DFT results

Ba2MnHgS4 in P4/mmm, spins ferromagnetic
functional: HSE03
computed band gap: 0.00 eV